Simulation summary

Compound & Space group & Theory & Cell volume per atom [Å^3/atom] \\
\hline
AsP$_{5}$ & No. 8 & MACE-MPA-0+D3(BJ) (machine-learned potential) & 19 \\